Calculated properties

| crystal | system | method | remark | total electron-impact ionization cross section at 200 eV [Å²] | total electron-impact ionization cross section at 500 eV [Å²] | total electron-impact ionization cross section at 1000 eV [Å²] |
|---|---|---|---|---|---|---|
| gaseous (CF3)2CHOH | name: hexafluoroisopropanol | binary-encounter-Bethe (BEB) theory on G0W0 levels//ωB97X-D3(BJ) | not checked against measurements | 12.3 | 8.19 | 5.22 |
| gaseous HfF4(NCMe) | name: (acetonitrile)tetrafluorohafnium | binary-encounter-Bethe (BEB) theory on G0W0 levels//ωB97X-D3(BJ) | not checked against measurements | 12.7 | 8.15 | 5.13 |
| gaseous GeCl2(OH)2 | name: dichlorodihydroxygermane | binary-encounter-Bethe (BEB) theory on G0W0 levels//ωB97X-D3(BJ) | not checked against measurements | 10.3 | 6.08 | 3.70 |
| gaseous BOCl2 | name: dichlorooxoboron | binary-encounter-Bethe (BEB) theory on G0W0 levels//ωB97X-D3(BJ) | not checked against measurements | 7.25 | 4.28 | 2.60 |
| gaseous ClO3 | name: chlorine trioxide | binary-encounter-Bethe (BEB) theory on G0W0 levels//ωB97X-D3(BJ) | not checked against measurements | 6.02 | 3.81 | 2.38 |
| gaseous AlF3(NHMe2) | name: (dimethylamine)trifluoroaluminium | binary-encounter-Bethe (BEB) theory on G0W0 levels//ωB97X-D3(BJ) | not checked against measurements | 11.5 | 7.22 | 4.50 |
| gaseous n-C3F7OCH3 | name: heptafluoropropyl methyl ether | binary-encounter-Bethe (BEB) theory on G0W0 levels//ωB97X-D3(BJ) | not checked against measurements | 15.1 | 9.98 | 6.35 |
| gaseous ZrF2(OH)2 | name: difluorodihydroxozirconium | binary-encounter-Bethe (BEB) theory on G0W0 levels//ωB97X-D3(BJ) | not checked against measurements | 9.22 | 5.90 | 3.71 |
| gaseous InCl3 | name: indium trichloride | binary-encounter-Bethe (BEB) theory on G0W0 levels//ωB97X-D3(BJ) | not checked against measurements | 10.5 | 6.26 | 3.82 |